monoclinic Li5Mg5Ga2 (space group C2/m) / r2SCAN / width of the energy window where the principal components of Re ε differ in sign: 0.00 eV / C* value in CIELAB colour space: 2 / CIELAB L*: 90 / CIE a*: -1 / CIELAB yellow-blue coordinate b*: 2 / lowest plasma energy Ep over electric-field directions: 4.54 eV
rhombohedral ordered In0.5Al0.5O (space group R-3m) / r2SCAN / width of the energy window where the principal components of Re ε differ in sign: 0.00 eV / C* value in CIELAB colour space: 9 / CIELAB L*: 63 / CIE a*: 2 / CIELAB yellow-blue coordinate b*: -9 / solar absorptivity of a planar surface: 68 %
hexagonal Mg7Si2B10 (space group P-6m2) / r2SCAN / width of the energy window where the principal components of Re ε differ in sign: 0.19 eV / C* value in CIELAB colour space: 13 / CIELAB L*: 79 / CIE a*: 10 / CIELAB yellow-blue coordinate b*: 9 / lowest plasma energy Ep over electric-field directions: 1.62 eV
rhombohedral CuW2O6 (space group R32) / r2SCAN / width of the energy window where the principal components of Re ε differ in sign: 0.00 eV / C* value in CIELAB colour space: 17 / CIELAB L*: 56 / CIE a*: 0.00 / CIELAB yellow-blue coordinate b*: 17 / lowest plasma energy Ep over electric-field directions: 3.93 eV
tetragonal NiPt2In6 (space group I4/mmm) / r2SCAN / width of the energy window where the principal components of Re ε differ in sign: 0.00 eV / C* value in CIELAB colour space: 8 / CIELAB L*: 78 / CIE a*: 8 / CIELAB yellow-blue coordinate b*: 2 / lowest plasma energy Ep over electric-field directions: 6.63 eV
cubic Ca4MgIr (space group F-43m) / r2SCAN / width of the energy window where the principal components of Re ε differ in sign: 0.00 eV / C* value in CIELAB colour space: 1 / CIELAB L*: 80 / CIE a*: 1 / CIELAB yellow-blue coordinate b*: 1 / lowest plasma energy Ep over electric-field directions: 2.09 eV
orthorhombic ZnNi4O6 (space group Cmcm) / r2SCAN / width of the energy window where the principal components of Re ε differ in sign: 0.00 eV / C* value in CIELAB colour space: 7 / CIELAB L*: 61 / CIE a*: -4 / CIELAB yellow-blue coordinate b*: -5 / solar absorptivity of a planar surface: 67 %
orthorhombic Nb2WTe3S6 (space group Pmc21) / r2SCAN / width of the energy window where the principal components of Re ε differ in sign: 0.13 eV / C* value in CIELAB colour space: 9 / CIELAB L*: 65 / CIE a*: 9 / CIELAB yellow-blue coordinate b*: 0.0 / lowest plasma energy Ep over electric-field directions: 1.03 eV
orthorhombic Pt2GaAl2Ge (space group Pnma) / r2SCAN / width of the energy window where the principal components of Re ε differ in sign: 0.00 eV / C* value in CIELAB colour space: 32 / CIELAB L*: 83 / CIE a*: 5 / CIELAB yellow-blue coordinate b*: 32 / lowest plasma energy Ep over electric-field directions: 5.62 eV
rhombohedral Li11Ga2Al7 (space group R-3m) / r2SCAN / width of the energy window where the principal components of Re ε differ in sign: 0.00 eV / C* value in CIELAB colour space: 3 / CIELAB L*: 84 / CIE a*: -2 / CIELAB yellow-blue coordinate b*: -3 / lowest plasma energy Ep over electric-field directions: 3.80 eV
TlGeAs (space group P-3m1) / r2SCAN+rVV10 / width of the energy window where the principal components of Re ε differ in sign: 0.00 eV / C* value in CIELAB colour space: 4 / CIELAB L*: 72 / CIE a*: -3 / CIELAB yellow-blue coordinate b*: 3 / lowest plasma energy Ep over electric-field directions: 3.45 eV
rhombohedral Lu2PtTe (space group R-3m) / r2SCAN / width of the energy window where the principal components of Re ε differ in sign: 0.00 eV / C* value in CIELAB colour space: 16 / CIELAB L*: 62 / CIE a*: 16 / CIELAB yellow-blue coordinate b*: 4 / lowest plasma energy Ep over electric-field directions: 3.12 eV